First-principles data

* SrTcPH (P4/nmm): r²SCAN field gradient Vzz (Sr) -1.66 ×10²¹ V/m², field gradient's asymmetry (Sr) 0.00, quadrupole coupling size (Sr) 12.2 MHz, highest NQR line (Sr) 2.04 MHz, field gradient Vzz (Tc) 7.70 ×10²¹ V/m², field gradient's asymmetry (Tc) 0.00
* LaCu2Al4Si (Pmm2): r²SCAN formation energy -0.4 eV per atom